1. rocksalt SrO, Schottky pair: DFT (r2SCAN) (remark: not checked against measurements) formation energy E_f with isolated, fully charged constituents 5.03 eV
2. HfO2, neutral O vacancy (on the site with bonds of Hf 2.14, Hf 2.16, Hf 2.24, Hf 2.25 Å), monoclinic, charge 0: RPA+ on r2SCAN's orbitals (remark: this method missed its lab check) formation energy relative to ½ O2(g) 6.83 eV